{"formula": "NaLi3Nb4O12", "sg": "Im-3m", "xc": "r²SCAN", "remark": "doubtful", "hole effective mass (harmonic mean over directions) [mₑ]": 1.595}
{"formula": "Rb2Ag2HfSe4", "sg": "C222", "xc": "GGA-PBEsol", "remark": "doubtful", "hole effective mass (harmonic mean over directions) [mₑ]": 0.964}
{"formula": "CClN", "sg": "I4mm", "case": "at 1.5 GPa", "xc": "r²SCAN", "remark": "doubtful", "hole effective mass (harmonic mean over directions) [mₑ]": 1.414}
{"formula": "ordered Ga0.25Sc0.75N", "sg": "Imm2", "xc": "revTPSS", "hole effective mass (harmonic mean over directions) [mₑ]": 0.357}
{"formula": "Ba2Al2O5", "sg": "P4/mmm", "xc": "LDA", "remark": "doubtful", "hole effective mass (harmonic mean over directions) [mₑ]": 0.950}
{"formula": "Ge6SnSe8", "sg": "R-3", "case": "[1-100]–[0001] shear strain: +2.4%", "xc": "r2SCAN+rVV10", "remark": "doubtful", "hole effective mass (harmonic mean over directions) [mₑ]": 0.902}
{"formula": "TiGa2F8", "sg": "C2/m", "xc": "r²SCAN", "hole effective mass (harmonic mean over directions) [mₑ]": 1.264}
{"formula": "ordered Ba0.5Ca0.5Al2Se2Te2", "sg": "C222", "case": "uniaxially strained by +0.75% along [010]", "xc": "EV93", "hole effective mass (harmonic mean over directions) [mₑ]": 0.688}